DFT results

palladium(II) selenate (space group C2/c, no. 15), missing Pd atom
functional: DFT-HSE06
remark: further charges may be stable
(1-/2-) defect level above the top of the valence band: 1.69 eV
(1-/2-) defect level below the bottom of the conduction band: 1.62 eV

high-temperature barium metagermanate, K-for-Ba substitution
functional: DD-RSH-CAM
(1+/0) defect level above the top of the valence band: 1.94 eV
(1+/0) defect level below the bottom of the conduction band: 5.69 eV
(0/1-) defect level above the top of the valence band: 2.56 eV
(0/1-) defect level below the bottom of the conduction band: 5.07 eV

Al$_{4}$BaO$_{7}$ (space group Pnma, no. 62), C-for-O substitution, 8d: 0.19, 0.53, 0.15
functional: r2SCAN with HSE06 band edges
(1-/2-) defect level above the top of the valence band: 4.22 eV
(1-/2-) defect level below the bottom of the conduction band: 1.81 eV

BaMgO$_{7}$Te$_{2}$ (space group Ama2, no. 40), N-for-O substitution, Wyckoff position 4b at (0.25, 0.49, 0.96)
functional: r2SCAN with HSE06 band edges
(0/1-) defect level above the top of the valence band: 2.18 eV
(0/1-) defect level below the bottom of the conduction band: 1.63 eV

Lu6Ge4O17 (space group P2/c), O vacancy, site 2e at 0 0.53 0.25
functional: DD-RSH-CAM
remark: further charges may be stable
(2+/0) defect level above the top of the valence band: 3.59 eV
(2+/0) defect level below the bottom of the conduction band: 3.57 eV

trisodium arsenide (space group P6$_{3}$/mmc, no. 194), Se-for-As substitution
functional: DFT-HSE06
remark: further charges may be stable
(1+/0) defect level above the top of the valence band: 0.74 eV
(1+/0) defect level below the bottom of the conduction band: 0.00 eV

SrCuSbOSe2 (space group P21/m), interstitial H
functional: DFT-HSE06
remark: further charges may be stable
(1+/1-) defect level above the top of the valence band: 1.27 eV
(1+/1-) defect level below the bottom of the conduction band: 0.59 eV

rutile titanium(IV) oxide (space group P4$_{2}$/mnm, no. 136), interstitial Cl atom
functional: DFT-HSE06
(1+/1-) defect level above the top of the valence band: 2.05 eV
(1+/1-) defect level below the bottom of the conduction band: 1.35 eV

M'-YTaO4 (space group P2/c), Mg on Y's site
functional: DD-RSH-CAM
(3+/2+) defect level above the top of the valence band: 1.20 eV
(3+/2+) defect level below the bottom of the conduction band: 5.73 eV

calcium ferrite-type MgAl2O4 (space group Pnma), interstitial O
functional: r2SCAN with HSE06 band edges
remark: further charges may be stable
(2+/1+) defect level above the top of the valence band: 0.25 eV
(2+/1+) defect level below the bottom of the conduction band: 6.89 eV
(1+/0) defect level above the top of the valence band: 0.46 eV
(1+/0) defect level below the bottom of the conduction band: 6.68 eV
(0/2-) defect level above the top of the valence band: 4.12 eV
(0/2-) defect level below the bottom of the conduction band: 3.01 eV

AgCd2GaSe4 (space group I-42m), Cd on Ga's site
functional: r2SCAN+rVV10 with HSE06 band edges
(0/1-) defect level above the top of the valence band: 0.10 eV
(0/1-) defect level below the bottom of the conduction band: 1.35 eV

SrCa3Ge2 (space group Pmc21), interstitial H
functional: r2SCAN with HSE06 band edges
(1+/1-) defect level above the top of the valence band: 0.20 eV
(1+/1-) defect level below the bottom of the conduction band: 0.61 eV

BeP$_{4}$Si$_{2}$Zn (space group I$\bar{4}$, no. 82), Ce-for-Zn substitution
functional: DFT-HSE06
(1+/0) defect level above the top of the valence band: 1.70 eV
(1+/0) defect level below the bottom of the conduction band: 0.27 eV

monoclinic hafnium dioxide, Sn-for-Hf substitution adjacent to a Lu-for-Hf substitution
functional: PBE0
(1+/0) defect level above the top of the valence band: 0.65 eV
(0/1-) defect level above the top of the valence band: 0.94 eV
(1-/3-) defect level above the top of the valence band: 5.14 eV

LaO$_{6}$Y$_{3}$ (space group C2, no. 5), interstitial La
functional: r2SCAN with HSE06 band edges
(0/1-) defect level above the top of the valence band: 4.87 eV
(0/1-) defect level below the bottom of the conduction band: 0.33 eV
(1-/2-) defect level above the top of the valence band: 4.91 eV
(1-/2-) defect level below the bottom of the conduction band: 0.28 eV

tetragonal HgBeTe2 (space group I-42d), Al_Be defect
functional: r2SCAN+rVV10 with HSE06 band edges
(1+/0) defect level above the top of the valence band: 1.89 eV
(1+/0) defect level below the bottom of the conduction band: 0.02 eV